First-principles data

trigonal LiBiHgF₆ (space group P3̄1c) by r²SCAN shifted to the HSE06 gap → direct optical absorption onset E_onset at 1 μm⁻¹ 4.77 eV, theoretical absorption onset relative to the band gap 0.48 eV, direct optical absorption onset E_onset at 10 μm⁻¹ 4.85 eV, coefficient of direct absorption for 589 nm light 0.00 per μm, ideal PCE at 0.5 μm absorber thickness (direct transitions only) 0.0 %
rhombohedral TaW₂Se₄S₂ (space group R3m) by r²SCAN+rVV10 → average Ta Bader charge 1.85 e, average W Bader charge 1.18 e, average Se Bader charge -0.57 e, average S Bader charge -0.95 e
rhombohedral Nb₃MoSeS₇ (space group R3m) by r²SCAN+rVV10 → magnetization M 0.20 Bohr magnetons per atom
tetragonal La₈Mg (space group I4/mmm) by r²SCAN → lanthanum 5d density of states at the Fermi energy per eV per lanthanum atom 1.25, lanthanum 4f density of states at the Fermi energy per eV per lanthanum atom 0.13
Nb4ZnC3 (space group P63/mmc) by r²SCAN → V/N 12.9 A^3/atom
orthorhombic Ga₅Sn (space group Cmmm) by r²SCAN → interband ε2 at 0.5 eV 96, interband ε2 at 0.75 eV 53, interband ε2 at 1 eV 49, interband ε2 at 1.25 eV 54, interband ε2 at 1.5 eV 47, interband ε2 at 2 eV 25
tetragonal TaW₈ (space group I4/mmm) by r²SCAN → DOS(EF) (with SOC) 0.34 per eV per atom, cohesive energy per atom with spin-orbit coupling (SOC) 7.64 eV/atom
trigonal NaCu₄S₄ (space group P3̄m1) by r²SCAN → interband ε2 at 3 eV 4.9, interband ε2 at 5 eV 7.4